Computed values

BiSb3Se2Te4 (P1), neutral Se vacancy (next to 1 Bi and 5 Sb), 30-atom cell by revPBE+D3(BJ) → calculated HOMO-LUMO energy gap ΔE_HL 0.031 eV
InGaAl4N6 (P3m1, trigonal), neutral aluminum-site vacancy (VAl) (site 3 of 4), 36 atoms/cell by LAK → calculated HOMO-LUMO energy gap ΔE_HL 0.000 eV
lithium hydrosulfide (LiHS) (Pmc21, orthorhombic), phosphorus substitutional on sulfur (PS) (site 1 of 2), on 1 of 8 sublattice sites by PBE0@PBE → calculated HOMO-LUMO energy gap ΔE_HL 2.652 eV, net spin magnetisation per cell 1 Bohr magnetons, maximum site-projected spin moment 0.300 Bohr magnetons
wurtzite mercury sulfide (P63mc, hexagonal), copper substitutional on mercury (CuHg), on 1 of 18 sublattice sites by DFT (PBE) → calculated HOMO-LUMO energy gap ΔE_HL 0.000 eV
WMoS3Te (P3m1), As substituting for Te (next to 3 Mo), 16.7% As by PBE+D3(BJ) → calculated HOMO-LUMO energy gap ΔE_HL 0.000 eV
ordered Sn0.125Si0.875 (P-43m, cubic) by GFN1-xTB (tight binding) → calculated HOMO-LUMO energy gap ΔE_HL 0.000 eV
In2PAs (P-4m2), neutral In vacancy, 32-atom cell by DFT-LDA (remark: doubtful: the moment doesn't fit the electron count, so bands are partly filled on this k-mesh) → calculated HOMO-LUMO energy gap ΔE_HL 0.000 eV
ordered In0.5Ga0.5As (P3m1, trigonal), neutral native arsenic interstitial (As_{i}), 36 atoms/cell by HSE06 hybrid DFT → calculated HOMO-LUMO energy gap ΔE_HL 0.161 eV, maximum site-projected spin moment 0.137 Bohr magnetons
B2Al3P4As (R3m, rhombohedral), germanium substitutional on phosphorus (GeP) (site 2 of 4), on 1 of 16 sublattice sites by DFT (PBEsol) (remark: doubtful: the moment doesn't fit the electron count, so bands are partly filled on this k-mesh) → calculated HOMO-LUMO energy gap ΔE_HL 0.000 eV, calculated largest energy gap near the Fermi level 0.253 eV
SnGe2SeTe2 (P3m1, trigonal), chlorine substitutional on tellurium (ClTe) (3-fold site), on 1 of 8 sublattice sites by DFT (PBEsol) → calculated HOMO-LUMO energy gap ΔE_HL 0.000 eV
ordered In0.25Al0.75As (R3m, rhombohedral), tin substitutional on arsenic (SnAs) (site 4 of 4), Sn doping level: 25% by HSE06 hybrid DFT → calculated HOMO-LUMO energy gap ΔE_HL 0.000 eV
ordered HfS0.25Se1.5Te0.25 (Pm, monoclinic) by optB88-vdW → calculated HOMO-LUMO energy gap ΔE_HL 0.000 eV